Computed values

According to r2SCAN+rVV10, cubic CsNaMoO4 (space group F-43m) has a formation energy from the elements of -2.18 eV per atom.
According to r2SCAN, tetragonal CsCu6O8 (space group P42/nmc) has a formation energy from the elements of -0.71 eV per atom.
At the HSE06 level, monoclinic Li2InBS4 (space group Pc) shows a formation energy from the elements of -0.96 eV per atom.
According to r2SCAN+rVV10, Ag2CdGeS4 (space group Pna21) has a formation energy from the elements of -0.43 eV per atom.
According to r2SCAN+rVV10, Y3Ge4Br (space group Pmmn) has a formation energy from the elements of -1.00 eV per atom.
At the r2SCAN level, tetragonal Fe5SiSb2 (space group I4/mcm) shows a formation energy from the elements of 0.19 eV per atom.
At the r2SCAN level, monoclinic Ba2Ca3Si2N6 (space group C2/c) shows a formation energy from the elements of -1.27 eV per atom.
At the r2SCAN+rVV10 level, orthorhombic NaLi3TiTeSe3 (space group P212121) shows a formation energy from the elements of -1.27 eV per atom.
According to r2SCAN, CuZnAl (space group F-43m) has a formation energy from the elements of -0.05 eV per atom.
According to r2SCAN, Mo3Se4 (space group R-3) has a formation energy from the elements of -0.60 eV per atom.
According to r2SCAN, monoclinic LaCuAl3 (space group C2/m) has a formation energy from the elements of -0.48 eV per atom.
At the r2SCAN level, tetragonal KNaSr4Ti4Ta2N12 (space group P4/nmm) shows a formation energy from the elements of -1.40 eV per atom.